First-principles data

## initially bare Rh(111), after adsorbing 1.3 O per nm², removal of one surface atom as Rh(g), 0.75 nm² cell
RPBE//r2SCAN+rVV10 results
remark: not checked against measurements; an upper bound; its electronic state is in doubt; r2SCAN+rVV10's magnetism here may be an artefact
energy of removal at the most favourable site found, using surface ligands where any are needed: 6.17 eV

## antimonselite (antimony triselenide), Hf_{Sb} defect, at the 4c position, 5 × Se at ⟨d⟩ = 2.84 Å
r2SCAN+rVV10 with HSE06 band edges results
remark: spin-orbit coupling matters here, and is left out; less sure for a partly filled d or f shell; this method missed its lab check
(+/−) charge transition level above the VBM: 1.20 eV
(+/−) charge transition level below the CBM: 0.21 eV

## an extra Ru atom in amorphous As2Se3, charge 0, mean over cells' lowest sites
DFT-r2SCAN results
remark: this method missed its lab check; a learned potential made the glass; the guest binds to a flaw of the glass in some cells
shortest interatomic distance from Ru: 2.38 Å

## the reactant complex of the gas-phase ligand exchange TiH2Br2 + AlH3 → TiH3Br + AlH2Br, singlet
ωB97X-D3(BJ) results
S − S(separated reactants) at 298 K and 1 bar: -145.6 J/(mol K)
Ti–Al bond length (additional bond between the reactants): 2.72 Å
bond order (Mayer) of the additional Ti···Al bonding interaction between the reactants: 0.47
H–Al bond length (additional bond between the reactants): 1.72 Å
bond order (Mayer) of the additional H···Al bonding interaction between the reactants: 0.47
sum of Hirshfeld atomic charges Σq over the fragment from reactant 1: -0.03 e

## a-InGaZnO (In:Ga:Zn = 2:3:1), H atom (of a hydroxyl; nearest O at 1.032 and 1.50 Å; its O has Ga at 1.87 Å (which has 4 O), In at 2.26 Å (5 O), In at 2.45 Å (5 O)) at interstitial H (charge -1; as a hydroxyl; nearest metals Ga at 2.3 Å, Ga at 2.4 Å, In at 2.7 Å, In at 2.8 Å and In at 3.0 Å)
HSE06 on r2SCAN geometries results
remark: such values missed their lab check, which had only other elements; a learned potential made the glass; metals trap two of the electrons, and in HSE06 such forms are almost never as stable as charge +1; includes a lasting rearrangement of the glass
²H QCC (C_Q): 0.128 MHz
electric field gradient asymmetry parameter: 0.07

## hydroxylated α-Al2O3(0001), with 15.3 bridging OH per nm², reaction O-H* + TiF4 → O-TiF3* + HF (first ligand exchange), 1.37 nm² cell
transition-state theory on rev-vdW-DF2//r2SCAN+rVV10 results
remark: r2SCAN+rVV10 missed its lab check on barriers
log10 of the rate constant (s⁻¹) for reaction from the adsorbed state at 100 °C: 9.2
log10 of the rate constant (s⁻¹) for reaction from the adsorbed state at 200 °C: 9.9
log10 of the rate constant (s⁻¹) for reaction from the adsorbed state at 300 °C: 10.4
log10 of the rate constant (s⁻¹) for reaction from the adsorbed state at 400 °C: 10.7

## CH3* dissociation to CH2* + H* over Si-precovered, Si-terminated NbSi2(10-12) (11.7 adatoms/nm²), surface cell area 1.53 nm²
rev-vdW-DF2 results
remark: the layer has a lower arrangement that the search missed
TS C···H distance (bond cleavage): 1.95 Å
rigid-slab imaginary frequency at the first-order saddle point, given as a positive number: 736 1/cm
total net Bader charge of the adsorbed species in the TS geometry: -1.29 e
ΔE_ZPE‡ for the forward reaction: -0.18 eV

## Si–O bond rupture in Si(OH)F2-OH on reaction with HF in aqueous medium, associative attack at 1 molar etchant, with 3 more water molecules included explicitly
DLPNO-CCSD(T)/CBS//B3LYP-D4 plus ωB97M-V/SMD solvation results
remark: this method missed its lab check
relative Gibbs energy of intermediate 1 (adduct, 25 °C, separated reactants = 0): 18.3 kJ mol⁻¹
ΔG(IM2) relative to isolated reactants (adduct, T = 25 °C): 12.9 kJ mol⁻¹
relative Gibbs energy of the post-reaction complex (25 °C, separated reactants as zero): 11.2 kJ mol⁻¹

## the aqueous oxidation of the Si-C bond of Si(OH)F2-CH3 (a cluster model of a low-k organosilicate) by H2O2 with F⁻, 3 further explicit waters, etchant at 1 mol/L, its parts already together, multistep oxidation
PBE0-D3(BJ)/SMD//B3LYP-D4 results
remark: this method missed its lab check
ΔG of the reactant complex vs. separated reactants (25 °C): 6.4 kJ mol⁻¹
relative Gibbs energy of TS1 (Si-O bond forming and H transfer, 25 °C, separated reactants taken as zero): 38.2 kJ mol⁻¹
ΔG(INT) vs. separated reactants (adduct, 25 °C): 32.5 kJ mol⁻¹
Gibbs energy of TS II relative to the separated reactants, C–O bond formation, Si–C bond cleavage, O–O bond cleavage and H transfer, 25 °C: 111.5 kJ mol⁻¹
relative Gibbs energy of the post-reaction complex (25 °C, separated reactants as zero): -324.9 kJ mol⁻¹

## borophosphosilicate glass with a 3:2:14 molar ratio of boron to phosphorus to silicon (model composition Si28B6P4O75), reaction Si-O + HCl → Si-Cl + H-O of one molecule with one Si-O bond, single site chosen for a low-energy product: bond length 1.6 Å, Si under attack bound to 4 O, departing O bound to 1 B and 1 Si with a bond angle of 140°
r2SCAN+rVV10 results
remark: this method missed its lab check on reaction energies; the glass is a bond-switching model
energy change on reaction, starting from the free gas and the gas-free glass (negative when favoured): -0.30 eV

## MgF2(110) surface, ligand transfer F* + SiCl(CH3)3 → Cl* + SiF(CH3)3, which hands Cl to a top Mg atom (originally bonded to 5 F), 1.58 nm² surface cell
HSE06-D3(BJ)//r2SCAN+rVV10 results
remark: not checked against measurements; the ligand ends on another atom
energy of reaction between the separated reactants and the separated products: -0.07 eV
product desorption energy: 0.67 eV

## interstitial Ir in amorphous Ta3N5, net charge +1, mean of per-cell minimum-energy sites
DFT-r2SCAN results
remark: a learned potential made the glass
Bader charge on the Ir atom: 0.54 e
total magnetic moment: 0.0 μ_B

## P substituting for Ni at the coincidence interface of Si-terminated NiSi2(111) with Ti-terminated TiN(111), substituting at the most open Ni lattice site, areal density one solute per 0.88 nm², 7:12 cell matching, rotation angle 10.9°, TiN in-plane strains of -2.8% and -2.8%
DFT-r2SCAN results
remark: not checked against measurements; an idealized interface, with no sites tried inside the TiN
energy of the segregated solute minus that of the solute on a substitutional site in bulk NiSi2: -1.73 eV

## AlEt3 adsorbed on fluorinated rutile SnO2(110), with 4.7 terminal F and 4.7 bridging F per nm², coverage 0.78 per nm², reacted: its Al on 2 F, rearranged, and in the adsorbate 1 Al-C bond opened and 1 C-C bond formed
r2SCAN+rVV10 results
remark: electrons probably enter the slab's conduction band, so it's sensitive to the cell and method
total Bader charge of the atoms originally in the adsorbate: 1.84 e
vacuum level shift ΔE_vac due to adsorption: -3.14 eV

## zinc-blende SiGe in No. 216, Ag_{Si} defect, an ordered alloy, charge +1, spin 1, about Cs symmetry, nucleus: Ge with 3 Si at 2.37 to 2.40 Å and 1 Ag at 2.53 Å, 4.16 Å from the atom with the most spin, mean of 2 alike
DFT-HSE06 results
remark: the isotropic part lacks core polarization
⁷³Ge isotropic HF parameter a: -18.1 MHz
anisotropic ⁷³Ge hyperfine coupling constant b (A∥ = a + 2b): -7.05 MHz

## β-gallium(III) oxide, Vac_{Ga}-H_{i} pair, on Ga bonded to 4 O at 1.84 Å on average, magnetization 1 μB per cell at charge -1 and 0 μB per cell at charge -2, not the lowest-energy form at charge -1
HISS results
ΔQ (-1/-2): 2.66 amu^½ Å
maximum ionic displacement between the -1 and -2 charge states: 0.15 Å

## OH-terminated MgO(111) with a bridging OH density of 13.1 nm⁻², C atom (bonded to 3 H and Ga; one of 3 alike) of intact adsorbed GaMe3, coverage 1.09 × 10¹⁴ cm⁻²
PBEsol ΔSCF on r2SCAN+rVV10 geometries results
remark: its lab check passed, but had no case like this
C 1s BE (vs. E_vac of the adsorbate-free surface, one-point calibration to experiment): 286.93 eV

## tetragonal PTO in No. 99, Cr_{i} defect
DD-RSH-CAM results
remark: a lower state may be missing; less sure for a partly filled d or f shell; a less sure level; this method missed its lab check
(+/0) charge transition level below the CBM: 0.47 eV

## platinum in No. 225, I_{i} defect, 1 bar I2 atmosphere, in the absence of compound formation
PBEsol on rescaled r2SCAN geometries results
remark: not checked against measurements; run without spin, though r2SCAN would give the crystal moments; the small cell strains the interstitial, raising its energy
log₁₀ solubility of I (I/host atomic ratio) at 100 °C: -107.7
log₁₀ solubility of I (I/host atomic ratio) at 400 °C: -61.6
log₁₀ solubility of I (I/host atomic ratio) at 800 °C: -40.2

## ZrN in Fm-3m, Rh migration by the vacancy mechanism, on N's site, paired with a vacancy of N
optB86b-vdW on r2SCAN geometries results
remark: not checked against measurements
impurity–vacancy binding energy (positive if attractive): 0.02 eV

## gas-phase dissociation LaCl2(NEt2) → LaCl2 + NEt2
r2SCAN-D4//ωB97X-D3(BJ) results
remark: not checked against measurements
bond strength (BDE, 0 K): 3.48 eV

## (-111) facet of monoclinic HfO2 with an added HF loading of 3.1 per nm² on the formerly bare surface, recoil ejection of HfF from the surface, T = 0 K, supercell area 1.31 nm², outward normal recoil of the whole HfF species, with its Hf atom 2.23 Å deeper than the topmost atom and 5 Hf–O bonds to the surface
r2SCAN molecular dynamics results
remark: not checked against measurements
residual outward E_trans of escaped HfFO2 (est., E_recoil = 26.89 eV): 0.88 eV
residual outward E_trans of escaped HfFO2 (est., E_recoil = 28.37 eV): 2.12 eV

## gas-phase oxidative addition of HCl to the rhodium complex Rh(hfac)(CO), yielding RhH(hfac)Cl(CO), hfac: hexafluoroacetylacetonate
PBE0-D3(BJ)//ωB97X-D3(BJ) results
remark: the same calculation in ωB97M-V missed its lab check on activation energies
enthalpy change at 298 K from the separated reactants to the singlet activated complex of step 1 of 2: -75.5 kJ mol⁻¹

## single O adatom on the Ag(110) surface
DFT-PBEsol results
remark: not checked against measurements
adsorption energy relative to the free atom (negative = bound): -3.964 eV